First-principles data

the aqueous cleavage of the Si-C bond of Si(OSiH3)2(OH)-CH3 (a cluster model of a low-k organosilicate) by acid hydrolysis with H3O⁺, 3 further explicit waters, etchant at 1 mol/L, dissociative path by r²SCAN-D4/SMD//B3LYP-D4 (remark: this method missed its lab check; the change with temperature is unreliable; probably too high, as the hydronium must stay beside the bond) → log10 of the Eyring rate per bond in s⁻¹ (80 °C, 1 mol/L of etchant) -15.1, log10 of the Eyring rate per bond in s⁻¹ (160 °C, 1 mol/L of etchant) -11.7
bare Al(111), N atom (bonded to 3 H, and to Al of the surface) of intact adsorbed NH3, coverage 0.91 per nm² by PBEsol ΔSCF on r²SCAN+rVV10 geometries (remark: its lab check passed, but had no case like this) → core-level N 1s binding energy (from the Fermi level, calibrated to one measured line) 400.70 eV
gaseous N,N'-diisopropylacetamidine (HiPr-amd), C atom (bonded to 3 H and C; C-C 1.53 Å; one of 2 alike), isolated-molecule calculation by r²SCAN on r²SCAN+rVV10 geometries → Bader charge of C (ground state) 0.00 e, Bader charge of C (with the core hole, counting its charge) -1.08 e, range of the initial-state C 1s shifts over the like atoms (highest less lowest) 0.31 eV
gaseous CF3C≡CH, name: 3,3,3-trifluoropropyne by binary-encounter-Bethe (BEB) theory on Hartree-Fock orbitals with an ωB97M-V threshold (remark: not checked against measurements) → electron energy at the peak of the ionization cross section 103 eV
the aqueous cleavage of the Si-Ge bond of Si(GeH3)(OH)2-GeH3 (a cluster model of SiGe) by HO2⁻ (keeping its O-O bond), 3 further explicit waters, etchant at 1 mol/L, associative path by LC-ωPBE-D3(BJ)/SMD//B3LYP-D4 (remark: this method missed its lab check; ωB97M-V's barriers for Ge and SiGe are far above those from measured etch rates) → Gibbs energy barrier at 25 °C (largest rise from the reactants or any minimum reached first) 43.7 kJ/mol, log10 of the Eyring rate per bond in s⁻¹ (25 °C, 1 mol/L of etchant) 5.1
initially bare α-quartz SiO2(0001), closed by siloxane bridges, after replacing 3.5 O per nm² by 2 Cl each, reaction O(surface) + 2 HCl(g) → 2 Cl(surface) + H2O(g), 1.44 nm² cell by HSE06//r²SCAN+rVV10 (remark: not checked against measurements; a rebuilt layer, which a real surface needn't reach) → mean reaction energy (from zero up to this coverage) 0.22 eV, mean reaction energy (from 2.8 per nm² up to this coverage) -0.45 eV
gas-phase dissociative ionization e⁻ + SiEt(NMe2)3 → SiEt(NMe2)2⁺ + NMe2 + 2 e⁻ by PBE0-D3(BJ)//ωB97X-D3(BJ) (remark: not checked against measurements) → thermochemical threshold energy at 0 K 9.09 eV
SiHF3(ads) on TiSi2(021) (C49 structure, Si termination, a < c < b) by rev-vdW-DF2 (remark: this method missed its lab check on binding energies) → harmonic free energy of adsorption at 10 Pa (200 °C) 0.89 eV, harmonic free energy of adsorption at 10 Pa (300 °C) 1.10 eV, harmonic free energy of adsorption at 10 Pa (400 °C) 1.31 eV
the aqueous cleavage of the Ge-H bond of Ge(SiH3)F2-H (a cluster model of SiGe) by HF, 3 further explicit waters, etchant at 1 mol/L, associative path by DLPNO-CCSD(T)/CBS//B3LYP-D4 plus ωB97M-V/SMD solvation (remark: this method missed its lab check; ωB97M-V's barriers for Ge and SiGe are far above those from measured etch rates) → Gibbs energy barrier at 25 °C (largest rise from the reactants or any minimum reached first) 134.5 kJ/mol, log10 of the Eyring rate per bond in s⁻¹ (25 °C, 1 mol/L of etchant) -10.8
N vacancy near the interface, SiO2 on Si3N4, 3-coordinated site (all Si) in amorphous SiO2, 1.1 Å away from interface 1 by HISS (remark: one site in one model; shallow levels aren't counted; the defect moves or rebonds away from this site; probably a metastable form) → stable charge with the Fermi level at the VBM of amorphous Si3N4 1 e, stable charge with the Fermi level at the CBM of amorphous Si3N4 -1 e
cyclo[CH2CH2CH2CH2CH2] adsorbed on Si-terminated ZrSi2(021) (axes c < a < b) by rev-vdW-DF2 → zero-point energy change on adsorption 0 eV, net Bader charge on the adsorbate -0.07 e, work function change on adsorption (one adsorbate per 0.92 nm²) -0.24 eV, highest harmonic wavenumber of the adsorbate 2993 cm-1
a single Mo adatom on two layers of pseudomorphic Ru on Rh(111) by transition-state theory on r²SCAN+rVV10 with PBEsol's prefactor (remark: not checked against measurements; the slab's magnetism may be an artefact; the added element's arrangement is assumed) → rate per path of hopping in the easiest direction (25 °C) 65 s⁻¹, rate per path of hopping in the easiest direction (100 °C) 9100 s⁻¹, rate per path of hopping in the easiest direction (250 °C) 2.5e+06 s⁻¹, rate per path of hopping in the easiest direction (400 °C) 5.7e+07 s⁻¹
the reaction HCOOH* → CHOH* + O* on Ru(10-15) by optB88-vdW//rev-vdW-DF2 (remark: the same calculation in rev-vdW-DF2 missed its lab check) → activation barrier from the adsorbed reactant 0.74 eV, energy of the transition state relative to the gas-phase reactant -0.55 eV
the gas-phase dissociative ionization e⁻ + Te(OH) → Te⁺ + OH + 2 e⁻ by B2GP-PLYP-D3(BJ)//ωB97X-D3(BJ) (remark: not checked against measurements) → thermochemical threshold energy at 0 K 11.47 eV
isolated Na⁰–Y⁰ atom pair, lowest state found, φ defined by V(r) = (Z_1Z_2e²/4πε_0r)φ(r) by scalar-relativistic r²SCAN (remark: not checked against measurements) → screening function (1.1 Å apart) 0.0103, screening function (1.2 Å apart) 0.00786, screening function (1.3 Å apart) 0.00598, screening function (1.4 Å apart) 0.00453, screening function (1.5 Å apart) 0.00340, screening function (1.6 Å apart) 0.00253
aqueous-phase reaction of the OH⁻ anion with the cyclic silicon nitride cluster Si(NH2)2NH(SiH2NH) that breaks the Si–N bond of Si(NH2)2-NH, 3 extra explicit H2O, [etchant] = 1 M, associative pathway by ωB97M-V/SMD//B3LYP-D4 (remark: this method missed its lab check) → electronic energy of the reactant complex relative to the separated reactants -34.6 kJ/mol, electronic energy of the first transition state relative to the separated reactants (Si-O forms and H transfer) -14.0 kJ/mol, electronic energy of the intermediate relative to the separated reactants (adduct) -70.4 kJ/mol, electronic energy of the second transition state relative to the separated reactants (Si-N breaks and H transfer) -51.5 kJ/mol, electronic energy of the product complex relative to the separated reactants -163.8 kJ/mol
the reaction MoO2I2* → MoOI2* + O* on Mo(321) by harmonic transition-state theory on RPBE//rev-vdW-DF2 (remark: it probably has a faster way to split; further bonds break past the saddle) → log10 of the forward rate constant in s⁻¹ (200 °C) 11.6, log10 of the forward rate constant in s⁻¹ (300 °C) 11.8, log10 of the forward rate constant in s⁻¹ (400 °C) 11.9, log10 of the reaction probability per collision from the gas (300 °C) 0.0
F-covered monoclinic HfO2(-111), 18.3 F atoms/nm², reaction HfCl* + 3 F* → Hf vacancy + HfF3Cl(g) at a top Hf atom (originally bonded to already come out onto the surface, 6.3 Å from its site, and has 6 F), rebuilt surface, 1.31 nm² simulation cell by ωB97M-V//r²SCAN+rVV10 (remark: not checked against measurements; the surface has many rebuilt forms, and lower ones may exist; the surface is metastable, as it has a lower form) → desorption energy of the etch product 2.92 eV
aqueous half-reaction [TeO2(OH)4]²⁻ + 2 H⁺ + 2 e⁻ ⇌ [TeO2(OH)2]²⁻ + 2 H2O by ωB97M-V/SMD//B3LYP-D4 with no outer waters (remark: this method missed its lab check; the method's mean absolute error on like measurements is 0.49 V) → standard reduction potential vs SHE 0.89 V
non-crystalline InGaZnO4 formed by cooling at 3 kelvin per picosecond, O atom (bonded to 3 In and 1 Zn; 3.05 Å from the defect) at an O vacancy holding one H (charge -1; as H on metal; the missing O was bonded to 2 In and 1 Zn; nearest metals In at 1.8 Å, In at 1.8 Å, Zn at 2.0 Å, Ga at 3.0 Å and Ga at 3.4 Å) by DFT (r2SCAN) (remark: such values missed their lab check; a learned potential made the glass; metals trap two of the electrons, and in HSE06 such forms are almost never as stable as charge +1) → quadrupole coupling C_Q of ¹⁷O -2.16 MHz, field-gradient asymmetry η 0.28
Al(C2H5)3I* dissociation to Al(C2H5)3* + I* on the (110) face of the γ phase of TiAl, Al-terminated by optB88-vdW//rev-vdW-DF2 (remark: the same calculation in rev-vdW-DF2 missed its lab check; only an estimate, as no saddle converged; further bonds break past the saddle) → activation barrier from the adsorbed reactant 0.33 eV
removal of one chlorine atom from an isolated TaOCl3 molecule to leave TaOCl2 by ωB97M-V//ωB97X-D3(BJ) (remark: not checked against measurements) → bond dissociation energy at 0 K 4.83 eV
4H-silicon carbide (P63mc), N_i–N_i, 4H polytype, charge +1, spin 1/2, about C1 symmetry, nucleus: N with 1 C at 1.39 Å and 2 Si at 1.67 to 1.73 Å, part of the defect, 2.14 Å from the atom with the most spin by PBEsol on HSE06 geometries (remark: this charge is never the stable one) → isotropic ¹⁴N hyperfine coupling a 2.90 MHz, axial ¹⁴N hyperfine coupling b (A∥ = a + 2b) 7.93 MHz, quadrupole coupling eQVzz/h of ¹⁴N 2.13 MHz, net spin on the atom (in its Voronoi cell) 0.148 electrons
bond cleavage in adsorbed SiI3N(C(CH3)(NCH(CH3)2))(CH(CH3)2) yielding the adsorbates iPr-amd and SiI3 on silicon-terminated NiSi2(111), iPr-amd: N,N'-diisopropylacetamidinate by rev-vdW-DF2 (remark: this method missed its lab check; a lower, chelated state may have been missed) → activation barrier from the adsorbed reactant 1.60 eV